Simulation summary

tetragonal VO(PO$_4$) (P4/n) by r2SCAN+rVV10 (remark: without LO-TO splitting) => highest optical phonon frequency at Γ 1129 1/cm
orthorhombic Mg$_2$GaSbN$_4$ (Pmn2$_1$) by DFT-r2SCAN (remark: without LO-TO splitting) => highest optical phonon frequency at Γ 710 1/cm